Simulation summary

monoclinic WSeS in C2/m, No. 12, ordered, space group C2/m, 55% unlike pairs; HSE06+D3; E − E(C2/m order, 65% unlike pairs): 1.581 meV per atom